First-principles data

Calculations on tetragonal Ca1 Ge2 Ni1 Zn1 [I$\bar{4}$m2] with r2SCAN meta-GGA yield a ΔE$_f$ of -0.46 eV/atom.
Calculations on rhombohedral Hg1 I6 Pa1 Tl2 [R3] with r2SCAN+rVV10 yield a ΔE$_f$ of -0.80 eV/atom.
With r2SCAN+rVV10, we obtain for orthorhombic P1 Sr2 Zn1 [Amm2] a ΔE$_f$ of -0.78 eV/atom.
With r2SCAN+rVV10, we obtain for monoclinic Ac2 Hg1 S4 [C2/m] a ΔE$_f$ of -1.86 eV/atom.
Calculations on tetragonal Au1 Ru1 Y2 [P4/mmm] with r2SCAN meta-GGA yield a ΔE$_f$ of -0.60 eV/atom.
With r2SCAN+rVV10, we obtain for tetragonal Cs1 K2 Se4 V1 [I$\bar{4}$2m] a ΔE$_f$ of -1.18 eV/atom.
Calculations on K4PbF6 [R-3c] with r2SCAN meta-GGA yield a ΔE$_f$ of -2.77 eV/atom.
Calculations on monoclinic Ba6 Bi1 I3 Po2 [C2/m] with r2SCAN+rVV10 yield a ΔE$_f$ of -1.70 eV/atom.
Calculations on MnAu4 [I4/mmm] with r2SCAN meta-GGA yield a ΔE$_f$ of -0.14 eV/atom.
With r2SCAN meta-GGA, we obtain for CaCu2F8 [I422] a ΔE$_f$ of -2.29 eV/atom.
With r2SCAN meta-GGA, we obtain for cubic In1 Na1 O8 Pd6 [Pm$\bar{3}$] a ΔE$_f$ of -0.90 eV/atom.
Calculations on tetragonal Ga1 Pd4 Sn3 Sr2 [P$\bar{4}$m2] with r2SCAN meta-GGA yield a ΔE$_f$ of -0.73 eV/atom.
Calculations on cubic Al2 B1 Fe6 [Fm$\bar{3}$m] with r2SCAN meta-GGA yield a ΔE$_f$ of -0.08 eV/atom.
With r2SCAN+rVV10, we obtain for Y3MgIn4Te8 [R-3m] a ΔE$_f$ of -1.00 eV/atom.
With r2SCAN+U+rVV10, we obtain for Rb2NiMnCl6 [R-3m] a ΔE$_f$ of -1.74 eV/atom.
With r2SCAN meta-GGA, we obtain for tetragonal Ga1 La2 Rh4 Sb3 [P$\bar{4}$m2] a ΔE$_f$ of -0.95 eV/atom.